First-principles data

Crystal  Functional  new Pt–I bond length in the first product [Å]  Mayer bond index for the Pt-I bond formed in the first product  Hirshfeld charge q(Pt) in the first product [e]  r_Al–F (new bond in product 2) [Å]  Al–F Mayer bond order in the second product (new bond)  Hirshfeld atomic charge of Al in the second reaction product [e]
gas-phase ligand exchange between PtF6 and AlI3 to form PtF5I and AlFI2  ωB97X-D3(BJ)  2.60  0.60  0.81  1.64  1.14  0.50